[LC-ωPBE-D3(BJ)/SMD//B3LYP-D4] Hf-N cleavage by aqueous OH⁻ etchant on surface-oxidized Hf nitride (surface cluster model Hf(OH)₃-NH₂), microsolvated by 3 additional H2O, c(etchant) = 1 mol/L, bond hydrolysis (remark: this method missed its lab check; includes the metal's uptake of water; the metal may hold too few waters): Gibbs energy of the reactant complex relative to the separated reactants (25 °C) = -152.5 kJ/mol, Gibbs energy of the transition state relative to the separated reactants (Hf-N breaks, 25 °C) = -103.0 kJ/mol, Gibbs energy of the product complex relative to the separated reactants (25 °C) = -136.7 kJ/mol
[PBE0-D3(BJ)//ωB97X-D3(BJ)] e + Ru(CO)(N₂) → CO + Ru(N₂)+ + 2e (dissociative ionization, gas phase) (remark: not checked against measurements): thermochemical threshold energy at 0 K = 9.53 eV
[PBEsol on HSE06 geometries] SiO₂/Si₀.₇₅Ge₀.₂₅(001) system with the in-plane lattice parameter fixed to that of Si, model's 6 Si atoms bonded to two O and two Si in the Si0.75Ge0.25 in a stack (remark: atoms' shifts narrowly missed their lab check; one small model of the interface; the alloy is an ordered stand-in; the frozen core made Si's shifts 12% too large in test molecules): mean initial-state Si 2p binding-energy shift (relative to the mean line inside the Si0.75Ge0.25) = 1.00 eV, lowest initial-state Si 2p binding-energy shift (relative to the mean line inside the Si0.75Ge0.25) = 0.77 eV, highest initial-state Si 2p binding-energy shift (relative to the mean line inside the Si0.75Ge0.25) = 1.17 eV
[PBE0-D3(BJ)/SMD//B3LYP-D4] the aqueous cleavage of the Al-N bond of Al(OH)2(H2O)-NHAl(OH)2(H2O) (a cluster model of AlN) by NH3, 3 further explicit waters, etchant at 1 mol/L, a path on which the metal first binds the new group (remark: this method missed its lab check; includes the metal's uptake of water; the metal may hold too few waters; forms with a further bridge, which can be much lower, were left out): Gibbs energy of the reactant complex relative to the separated reactants (25 °C) = -27.4 kJ/mol, Gibbs energy of the first transition state relative to the separated reactants (Al-N forms, 25 °C) = 15.6 kJ/mol, Gibbs energy of the intermediate relative to the separated reactants (with the bond whole and a new group other than water on the metal, 25 °C) = -5.6 kJ/mol, Gibbs energy of the second transition state relative to the separated reactants (Al-N breaks, 25 °C) = 41.1 kJ/mol, Gibbs energy of the product complex relative to the separated reactants (25 °C) = -39.3 kJ/mol
[r2SCAN with HSE06 band edges] sinoite (Si₂ON₂), Moᵢ defect, Δμi = 0 for all elements, relative to the elemental phases (remark: a lower state may be missing; not checked against measurements): formation energy with Fermi level in mid gap = 5.75 eV, most stable charge with Fermi level in mid gap = 1 e
[GGA-PBEsol] Σ31 (7-32)[11-2] symmetric tilt grain boundary in CsCl-type IrAl (remark: not checked against measurements): work of separation = 3.64 J/m²
[RPBE//rev-vdW-DF2] reaction MoH2(Cp)* → MoH2* + (Cp)* on Si-terminated Mo3Si(110) (remark: this method puts whole depositions too far uphill): reaction energy (each species adsorbed separately) = 1.75 eV
[r²SCAN] GaAs (F-43m) with Sn on 1.56% of the Ga sites (3.4×10²⁰ cm⁻³), periodic array of neutral dopants, at the undoped r2SCAN lattice (remark: the same calculation in HSE06 missed its lab check): change from spin-orbit coupling in the optical effective mass (undoped host with as many electrons in rigid bands) = 1 %
[ωB97M-V/SMD//B3LYP-D4 with no outer waters] aqueous [RuBr(H₂O)₅]²⁺ ion, S = 1/2 state in an octahedral environment: Wiberg bond order from Ru to Br = 0.72, lowest Wiberg bond order from Ru to water = 0.31, highest Wiberg bond order from Ru to water = 0.40
[r2SCAN with semicore states] amorphous In-Ga-Zn oxide (In:Ga:Zn = 2:2:1), Ga atom (bonded to 4 O at 1.84 to 1.88 Å), defect-free, quenched sample 2 (remark: such values missed their lab check; a learned potential made the glass): quadrupole coupling C_Q of ⁷¹Ga = 9.9 MHz
[rev-vdW-DF2//r2SCAN+rVV10] amorphous SiO2 with 4.1 OH per nm², reaction O-H* + MoO2Cl2 → O-MoO2Cl* + HCl at a full inhibitor layer of CF3COOH (bound by CF3COOH + OH* → C2O2F3* + H2O; 3.4 per nm²), less one molecule per cell,, 1.45 nm² cell (remark: not checked against measurements; one patch of a glass that a learned potential made; the slab has a lower form): transition-state energy (relative to the separated reactants) = 0.55 eV, activation barrier (from the adsorbed state) = 1.11 eV, reaction energy (from the separated reactants to the adsorbed products) = 0.01 eV, reaction energy (from the separated reactants to the separated products) = 0.34 eV
[PBE0-D3(BJ)/SMD//B3LYP-D4] H₃PO₄-induced splitting of Ga(OH)₂(H₂O)-NH₂ (GaN model cluster) at its Ga–N bond under aqueous conditions, pathway with the entering group first bound to the metal, at 1 M etchant with 3 more explicit waters (remark: this method missed its lab check; the metal has fewer neighbors than in many solids, so may react far more easily than its film; the metal may hold too few waters; ωB97M-V's barriers on metals are below measured ones): Gibbs energy barrier at 25 °C (largest rise from the reactants or any minimum reached first) = 56.5 kJ/mol, log10 of the Eyring rate per bond in s⁻¹ (25 °C, 1 mol/L of etchant) = 2.9
[r2SCAN + Boltzmann transport with a constant mean free path] ZrCu₂Zn [Fm-3m], crystal structure from r2SCAN (remark: this method missed its lab check): apparent carrier density from the size of the mean Hall coefficient at 295 K = 1.81 ×10²² cm⁻³, Hall mobility at 295 K per nm of mean free path = 2.28 cm²/(V s)
[r2SCAN + transition-state theory] interstitial H in loosely packed, low-density amorphous InGaZnO₄ (4.75 g/cm³), structure 5, 168 atoms per cell (remark: a learned potential made the glass; the activation energy is too high, to judge by measurements): log10 of the defect's diffusivity in cm²/s (at 100 °C, Fermi level at the conduction band minimum, with trapping at charge -1) = -21.6, log10 of the defect's diffusivity in cm²/s (at 200 °C, Fermi level at the conduction band minimum, with trapping at charge -1) = -17.3, log10 of the defect's diffusivity in cm²/s (at 300 °C, Fermi level at the conduction band minimum, with trapping at charge -1) = -14.4, log10 of the defect's diffusivity in cm²/s (at 400 °C, Fermi level at the conduction band minimum, with trapping at charge -1) = -12.5
[RPBE//r2SCAN+rVV10] 2×1 reconstruction of the clean Si(001) surface, reaction PH3(g) → PH2* + H* (dissociative adsorption) at facing atoms of two dimer rows (bare Si and bare Si), 2.36 nm² supercell (remark: r2SCAN+rVV10 missed its lab check on barriers; a state with two lone dangling bonds may have a lower, spin-polarized form): activation barrier (from the adsorbed state) = 0.40 eV, transition-state energy (relative to the separated reactants) = -0.31 eV, reverse barrier = 1.06 eV
[HSE] monoclinic HfO2 [P21/c], Cu on Hf's site, charge -2, spin 1/2, about C1 symmetry, nucleus: Cu with 4 O at 1.91 to 2.11 Å, part of the defect and with the most spin (remark: transition-metal guests' couplings missed their lab check; much of the isotropic part may be the PAW potential's error; the orbital term is left out, and may be large): isotropic ⁶³Cu hyperfine coupling a = -311 MHz
[PBEsol ΔSCF on r2SCAN+rVV10 geometries] Ir(111) (clean surface), surface Ir atom (bonded to 9 Ir, and to C of the adsorbate; 0.1 Å above the adsorbate-free surface's top heavy atom; one of 4 alike) beside intact adsorbed hexafluorobutadiene, at a coverage of 0.98/nm² (remark: its lab check passed, but had no case like this): core-level Ir 4f7/2 binding energy (from the Fermi level, calibrated to one measured line) = 60.55 eV, core-level Ir 4f7/2 binding-energy shift (relative to the substrate's own line) = -0.26 eV
[r2SCAN-D4//ωB97X-D3(BJ)] the gas-phase dissociative electron attachment e⁻ + ZnCl(OiPr) → ZnCl + OiPr⁻ (remark: not checked against measurements): thermochemical threshold energy at 0 K = 1.77 eV
[B2GP-PLYP-D3(BJ)//ωB97X-D3(BJ)] the gas-phase dissociative electron attachment e⁻ + Si(O)H2 → Si(O)H + H⁻ (remark: not checked against measurements): thermochemical threshold energy at 0 K = 2.92 eV
[r2SCAN + T-matrix and Boltzmann transport] beta-Ga2O3 [C2/m], La on Ga's site, octahedral Ga site, neutral, 1e20 defects/cm³ (remark: this method missed its lab check; the longest shear waves are probably too slow): mean phonon-defect scattering rate (1 THz) = 4.5 ns⁻¹
[RPBE] isolated Al adatom on tetragonal D0_22 Al₃Hf(001) with Al termination, topmost atoms moved to the most favorable positions found, as-cut periodicity retained (remark: not checked against measurements): effective formation energy (against the bulk, stoichiometric crystal at 300 °C) = 0.21 eV
[r2SCAN+rVV10] Ti substitutional at the Se site of freestanding single-layer 2H-MoSe₂ (remark: such values missed their lab check): transition level above valence band (+1/0) = 0.09 eV, transition level below conduction band (+1/0) = 1.48 eV, transition level relative to the vacuum level (+1/0) = -5.49 eV, transition level above valence band (0/-1) = 1.78 eV, transition level below conduction band (0/-1) = -0.21 eV, transition level relative to the vacuum level (0/-1) = -3.80 eV
[TASK on r2SCAN geometries] Si (Fd-3m) with Sn on 1.85% of the Si sites (9.2×10²⁰ cm⁻³), periodic array of neutral dopants, at the undoped r2SCAN lattice, no spin-orbit coupling (remark: not checked against measurements): dopant scattering potential for electrons (rms matrix element times cell volume, between states 1.09 Å⁻¹ apart and 0.14 eV from the band edge) = 10 eV Å³
[r²SCAN] amorphous indium gallium zinc oxide with an atomic ratio of In:Ga:Zn = 10:1:1, In atom (neighbours O at 2.01, 2.04, 2.11, 2.37 and 2.40 Å; nearest metal In at 3.06 Å; 2.48 Å from the defect) at an O vacancy (charge +2; the missing O was bonded to 3 In; nearest metals In at 2.3 Å, In at 2.5 Å, In at 3.0 Å, In at 3.2 Å and In at 3.5 Å) (remark: such values missed their lab check, which had only other elements; a learned potential made the glass): quadrupole coupling C_Q of ¹¹⁵In = -406 MHz, field-gradient asymmetry η = 0.29